{"formula": "WRu₅ (112̄1)", "sg": "P6̄2m", "xc": "RPA, on RPBE's structures", "CO adsorption energy E_ads calculated within the random-phase approximation (RPA) [eV]": -1.97}